outward diffusion of Si at the Ir(111) surface, 1.7 Si atoms/nm², from its most stable site 2.15 to 4.3 Å deep to that on the surface
functional: rev-vdW-DF2
remark: not checked against measurements; metastable, as a structure with a displaced host atom lies over 1 eV lower; the saddle leads to a state with a displaced host atom; not the effective barrier, as the route passes a lower minimum that would trap the atom
saddle-point energy relative to the initial site, ZPE not included: 0.05 eV